{"compound": "a-InGaZnO (In:Ga:Zn = 2:3:1)", "system": "O atom (neighbours Ga at 1.79 Å (which has 4 O), In at 2.01 Å (5 O), Zn at 2.03 Å (5 O); 2.15 Å from the defect) at an O vacancy holding one H (charge +1; as H on metal; the missing O was bonded to 2 In and 2 Ga; nearest metals In at 2.1 Å, Ga at 2.2 Å, Ga at 2.4 Å, In at 2.5 Å and Zn at 2.9 Å)", "method": "r²SCAN", "remark": "not checked against measurements; a learned potential made the glass; without the cell's charged background, about 0.2 eV higher per unit of positive charge; with the core hole its sign may differ", "initial-state O 1s binding-energy shift (relative to its element's mean in the defect-free film) [eV]": -0.39, "initial-state O 1s binding-energy shift (relative to the same atom without the defect) [eV]": -0.35}
{"compound": "amorphous Ga-Zn-O with Ga:Zn = 2:1", "system": "O atom (bonded to 2 Ga and 1 Zn; 3.89 Å from the defect) at an O vacancy with one H 3.4 Å away (charge +1; as H on metal; the missing O was bonded to 2 Ga and 1 Zn; the metals nearest to the vacant site are Ga at 1.7 Å, Ga at 2.0 Å, Zn at 2.1 Å, Ga at 3.3 Å and Zn at 3.4 Å)", "method": "r²SCAN", "remark": "not checked against measurements; a learned potential made the glass; without the cell's charged background, about 0.2 eV higher per unit of positive charge; with the core hole its sign may differ", "initial-state O 1s binding-energy shift (relative to its element's mean in the defect-free film) [eV]": 0.00, "initial-state O 1s binding-energy shift (relative to the same atom without the defect) [eV]": 0.51}
{"compound": "amorphous In-Zn oxide (In:Zn = 5:1)", "system": "O atom (neighbours In at 2.14 Å (which has 6 O), In at 2.16 Å (6 O), In at 2.17 Å (5 O), In at 2.21 Å (5 O); 3.04 Å from the defect) at an O vacancy (charge 0; the missing O was bonded to 3 In; nearest metals In at 2.3 Å, In at 2.3 Å, In at 2.4 Å, In at 2.8 Å and In at 3.2 Å)", "method": "r²SCAN", "remark": "not checked against measurements; a learned potential made the glass; with the core hole its sign may differ", "initial-state O 1s binding-energy shift (relative to its element's mean in the defect-free film) [eV]": 0.21, "initial-state O 1s binding-energy shift (relative to the same atom without the defect) [eV]": 0.50}
{"compound": "amorphous Ga-Zn-O with Ga:Zn = 1:1", "system": "O atom (bonded to 1 Ga and 3 Zn; 3.20 Å from the defect) at an O vacancy holding two H (charge +2; as one H on metal and a hydroxyl; the missing O was bonded to 1 Ga and 2 Zn; nearest metals Ga at 1.7 Å, Zn at 2.1 Å, Zn at 2.1 Å, Zn at 2.9 Å and Zn at 3.8 Å)", "method": "r²SCAN", "remark": "not checked against measurements; a learned potential made the glass; without the cell's charged background, about 0.2 eV higher per unit of positive charge; with the core hole its sign may differ", "initial-state O 1s binding-energy shift (relative to its element's mean in the defect-free film) [eV]": -0.19, "initial-state O 1s binding-energy shift (relative to the same atom without the defect) [eV]": 0.14}
{"compound": "amorphous In-Ga oxide (In:Ga = 1:1)", "system": "O atom (neighbours Ga at 1.88 Å (which has 4 O), Ga at 1.98 Å (5 O), In at 2.20 Å (5 O), In at 2.61 Å (5 O); 2.25 Å from the defect) at an O vacancy (charge 0; the missing O was bonded to 3 In and 1 Ga; nearest metals In at 1.7 Å, In at 2.0 Å, In at 2.4 Å, Ga at 2.4 Å and Ga at 3.4 Å)", "method": "r²SCAN", "remark": "not checked against measurements; a learned potential made the glass; with the core hole its sign may differ", "initial-state O 1s binding-energy shift (relative to its element's mean in the defect-free film) [eV]": 0.28, "initial-state O 1s binding-energy shift (relative to the same atom without the defect) [eV]": 0.93}
{"compound": "amorphous In-Ga oxide (In:Ga = 2:1)", "system": "O atom (bonded to 3 In and 1 Ga; 2.83 Å from the defect) at two interstitial H from a split H2 (charge 0; as one H on metal and a hydroxyl; the metals nearest to either H are In at 1.7 Å, Ga at 2.5 Å, In at 2.7 Å, In at 2.8 Å and In at 3.0 Å)", "method": "r²SCAN", "remark": "not checked against measurements; a learned potential made the glass; with the core hole its sign may differ", "initial-state O 1s binding-energy shift (relative to its element's mean in the defect-free film) [eV]": 0.27, "initial-state O 1s binding-energy shift (relative to the same atom without the defect) [eV]": -0.22}
{"compound": "a-InGaZnO (In:Ga:Zn = 5:1:6)", "system": "O atom (bonded to 1 Ga and 2 Zn; 3.53 Å from the defect) at interstitial H (charge -1; as a hydroxyl; nearest metals Zn at 2.3 Å, In at 2.5 Å, Ga at 2.8 Å, In at 3.0 Å and Zn at 3.2 Å)", "method": "r²SCAN", "remark": "not checked against measurements; a learned potential made the glass; it may ionize in a larger cell; metals trap two of the electrons, and in HSE06 such forms are almost never as stable as charge +1; includes a lasting rearrangement of the glass; without the cell's charged background, about 0.2 eV higher per unit of positive charge; with the core hole its sign may differ", "initial-state O 1s binding-energy shift (relative to its element's mean in the defect-free film) [eV]": 0.00, "initial-state O 1s binding-energy shift (relative to the same atom without the defect) [eV]": 0.20}
{"compound": "amorphous In-Zn oxide (In:Zn = 1:3)", "system": "O atom (bonded to 1 In and 3 Zn; 2.41 Å from the defect) at an O vacancy holding two H (charge 0; as two H on metals; the missing O was bonded to 3 In and 1 Zn; nearest metals In at 1.7 Å, Zn at 2.3 Å, In at 2.4 Å, In at 2.7 Å and In at 3.6 Å)", "method": "r²SCAN", "remark": "not checked against measurements; a learned potential made the glass; with the core hole its sign may differ", "initial-state O 1s binding-energy shift (relative to its element's mean in the defect-free film) [eV]": -0.27, "initial-state O 1s binding-energy shift (relative to the same atom without the defect) [eV]": -0.16}
{"compound": "amorphous In-Ga-Zn oxide (In:Ga:Zn = 3:2:1)", "system": "O atom (bonded to 2 In and 1 Ga; to 3 In and 1 Ga without the defect; 3.79 Å from the defect) at interstitial H (charge -1; as a hydroxyl; nearest metals In at 2.5 Å, In at 2.6 Å, Ga at 2.6 Å, In at 2.6 Å and In at 2.8 Å)", "method": "r²SCAN", "remark": "not checked against measurements; a learned potential made the glass; it may ionize in a larger cell; metals trap two of the electrons, and in HSE06 such forms are almost never as stable as charge +1; without the cell's charged background, about 0.2 eV higher per unit of positive charge; with the core hole its sign may differ", "initial-state O 1s binding-energy shift (relative to its element's mean in the defect-free film) [eV]": 0.01, "initial-state O 1s binding-energy shift (relative to the same atom without the defect) [eV]": -0.26}
{"compound": "amorphous In-Ga-O with In:Ga = 1:5", "system": "O atom (bonded to 1 In and 3 Ga; to 1 In and 2 Ga without the defect; 3.98 Å from the defect) at interstitial H (charge -1; as a hydroxyl; nearest metals Ga at 2.6 Å, In at 2.7 Å, Ga at 2.8 Å, Ga at 2.9 Å and Ga at 3.2 Å)", "method": "r²SCAN", "remark": "not checked against measurements; a learned potential made the glass; metals trap two of the electrons, and in HSE06 such forms are almost never as stable as charge +1; includes a lasting rearrangement of the glass; without the cell's charged background, about 0.2 eV higher per unit of positive charge; with the core hole its sign may differ", "initial-state O 1s binding-energy shift (relative to its element's mean in the defect-free film) [eV]": 0.12, "initial-state O 1s binding-energy shift (relative to the same atom without the defect) [eV]": 0.17}
{"compound": "a-InGaZnO (In:Ga:Zn = 1:2:1)", "system": "O atom (bonded to 1 In and 2 Ga; 3.02 Å from the defect) at an O vacancy holding two H (charge +2; as one H on metal and a hydroxyl; the missing O was bonded to 2 Ga and 1 Zn; nearest metals Ga at 1.7 Å, Zn at 2.1 Å, Ga at 2.9 Å, Ga at 3.1 Å and Zn at 3.3 Å)", "method": "r²SCAN", "remark": "not checked against measurements; a learned potential made the glass; includes a lasting rearrangement of the glass; without the cell's charged background, about 0.2 eV higher per unit of positive charge; with the core hole its sign may differ", "initial-state O 1s binding-energy shift (relative to its element's mean in the defect-free film) [eV]": 0.63, "initial-state O 1s binding-energy shift (relative to the same atom without the defect) [eV]": 0.47}
{"compound": "a-InGaZnO (In:Ga:Zn = 2:1:2)", "system": "O atom (bonded to 2 In and 1 Zn; 3.06 Å from the defect) at an O vacancy holding two H (charge +2; as one H on metal and a hydroxyl; the missing O was bonded to 3 In and 1 Zn; nearest metals Zn at 1.9 Å, In at 2.1 Å, In at 2.2 Å, Ga at 3.7 Å and In at 3.8 Å)", "method": "r²SCAN", "remark": "not checked against measurements; a learned potential made the glass; without the cell's charged background, about 0.2 eV higher per unit of positive charge; with the core hole its sign may differ", "initial-state O 1s binding-energy shift (relative to its element's mean in the defect-free film) [eV]": -0.22, "initial-state O 1s binding-energy shift (relative to the same atom without the defect) [eV]": 0.08}